When a surface N atom (bonded to 5 Ti, and to Mo of the adsorbate; level with the adsorbate-free surface's top heavy atom) beside the adsorbed product of the step MoO2Cl2 → MoO2Cl* + Cl* on clean TiN(100) slab (adsorbed at an areal density of 0.86/nm²) is calculated with PBEsol ΔSCF on r2SCAN+rVV10 geometries (remark: its lab check passed, but had no case like this; the product may have lower forms), the core-level N 1s binding energy (from the Fermi level, calibrated to one measured line) is 397.72 eV and the core-level N 1s binding-energy shift (relative to the substrate's own line) is 0.29 eV.
When the breakup of the free Pb(OH)₄⁻ ion into separated Pb(OH)₃ and OH⁻ fragments is calculated with ωB97M-V//ωB97X-D3(BJ) (remark: not checked against measurements), the dissociation energy at 0 K is 3.00 eV.
When the reaction O-H* + Mn(EtCp)2 → O-Mn(EtCp)* + EtCpH (first ligand exchange) on hydroxylated α-cristobalite SiO₂(101) with 4.9 single silanols per nm² (1.63 nm² surface cell) is calculated with transition-state theory on ωB97M-V//r2SCAN+rVV10 (remark: r2SCAN+rVV10 missed its lab check on barriers; a higher saddle may lie on the way; a spin crossing wasn't calculated; the products lie above the transition state), the log10 of the rate constant of crossing the barrier in s⁻¹ (from the adsorbed state, 100 °C) is 8.1, the log10 of the rate constant of crossing the barrier in s⁻¹ (from the adsorbed state, 200 °C) is 9.4, the log10 of the rate constant of crossing the barrier in s⁻¹ (from the adsorbed state, 300 °C) is 10.2 and the log10 of the rate constant of crossing the barrier in s⁻¹ (from the adsorbed state, 400 °C) is 10.7.
We ran PBEsol on r2SCAN+rVV10 geometries on a free-standing (011) film of 5 cation layers cut from polar orthorhombic (Pmn21) HfO2 (indexed on a 3.4 × 5.1 × 3.8 Å cell, with 1 × (F⁻ added on the positive face and O replaced by F on the negative face) per 43 Å² cell) (remark: not checked against measurements; includes the effect of the field from its faces' net charge; it may have no barrier to the lower form; only metastable) and found that its excess energy per surface area (mean of both faces, relative to the crystal and free HF and H2O at 0 K) is 0.793 J/m² and its energy relative to the bulk monoclinic (P21/c) phase and free HF and H2O at 0 K is 330.1 meV per cation.
When a surface Si atom (bonded to 3 Si, and to P of the adsorbate; 0.5 Å below the adsorbate-free surface's top heavy atom) beside intact adsorbed PCl3 on clean Si(100)-p(2×2) with buckled dimers (adsorbed at an areal density of 0.85/nm²) is calculated with HSE06 ΔSCF on r2SCAN+rVV10 geometries (remark: its lab check passed, but had no case like this; at best metastable, as a reacted form is lower), the core-level Si 2p3/2 binding energy (from the vacuum level of the adsorbate-free surface, calibrated to one measured line) is 104.95 eV and the core-level Si 2p3/2 binding-energy shift (relative to the substrate's own line) is 0.65 eV.
When a P_In center in monoclinic ordered In₀.₁₂₅Al₀.₈₇₅N in Cm, #8 (alloy with an ordered atomic arrangement) is calculated with DFT-r2SCAN, the distance from the P atom to its nearest neighbour, N (charge +2) is 1.69 Å, the displacement of the P atom from the lattice site (charge +2) is 0.02 Å, the distance from the P atom to its nearest neighbour, N (charge 0) is 1.77 Å and the displacement of the P atom from the lattice site (charge 0) is 0.10 Å.
We ran rev-vdW-DF2//r2SCAN+rVV10 on the reaction SiH2(NEt2)2 → SiH(NEt2)2* + H* (SiH2(NEt2)2 = bis(diethylamino)silane) at a full inhibitor layer of aniline (bound by aniline → C6H6N* + ½ H2; 1.9 per nm²), less one molecule per cell, on bare Ru(0001) slab (1.57 nm² supercell) (remark: not checked against measurements) and found that its reaction energy (from the separated reactants to the adsorbed products) is -3.46 eV.
When the reaction Si-O + HBr → Si-Br + H-O of one molecule with one Si-O bond in amorphous phase of Si₂N₂O (attack at Si bearing 3 O and 1 N, leaving O 2-fold coordinated by Si with a 120° bond angle, one 1.63 Å bond chosen for low TS and product energies) is calculated with rev-vdW-DF2 on r2SCAN+rVV10 geometries (remark: barely checked against measurements; a learned potential made the glass; probably about 0.2 eV too low, to judge by coupled cluster on molecules; the attacked bond doesn't fully break), the transition-state energy (relative to the free gas and the empty glass) is 0.56 eV and the activation barrier (from the molecule's lowest state beside the bond) is 0.26 eV.